DFT results

At the r²SCAN level, Mg substituting for Cu at the (112)[1-10] symmetric tilt grain boundary in θ-CuAl2 (substituting on the most open Cu site, one solute atom per 0.83 nm²) (remark: not checked against measurements) shows a bulk-to-segregation-site energy difference for the solute, substitutional in bulk CuAl₂ as reference (negative = exothermic segregation) of -0.89 eV.
At the RPBE level, Ru substituting for Al at the coincidence interface of Al-terminated θ-CuAl2(001) with Ta-terminated WC-type TaN(0001) (one solute atom per 1.08 nm², matched at 3:15 surface cells, rotated by 15°, TaN strained by 0.1% and -3.7%) (remark: not checked against measurements; an idealized interface, with no sites tried inside the TaN) shows a minimum segregation energy over all sites, relative to a substitutional site in bulk CuAl₂ (negative if bound) of -1.00 eV.
According to RPBE+D4, Cu-site Ge at the Al-terminated θ-CuAl₂(001)–BLG coincidence interface (solute coverage of one atom per 1.08 nm², surface unit cells matched 3:20, relative rotation 15°, 3.5% and -0.4% strain on graphene) (remark: not checked against measurements; an idealized interface, with no sites tried inside the graphene; its dispersion energy is unsure; its electronic state is unsure) has a minimum segregation energy over all sites, relative to a substitutional site in bulk CuAl₂ (negative if bound) of -0.40 eV.